| Compound | Space group | Method | N(E) within ~0.2 eV of E_F [states/eV per atom] | Modulus of rigidity (Hill average) [GPa] | VRH-averaged elastic modulus E [GPa] | ν_H | Polycrystalline longitudinal sound velocity [km s⁻¹] | Polycrystalline shear wave velocity [km s⁻¹] |
|---|---|---|---|---|---|---|---|---|
| WMo2Ru5 | Fmm2, orthorhombic | DFT (PBEsol) | 0.781 | 155.8 | 402.0 | 0.290 | 6.377 | 3.467 |